DFT results

Compound, Space group, System, Functional, Tensile surface stress averaged over directions [N/m]
Ca2GaGeP, "P2_1/m, #11", "(001) slab, Ca-terminated, with Ge beneath", r²SCAN+rVV10, -0.9